At the LDA level, α-GeTe (R3m) (-2.4% biaxial strain in the (0001) plane, other dimensions held) shows a min. optical phonon freq. at Γ (imag. as negative) of 98.55 cm-1.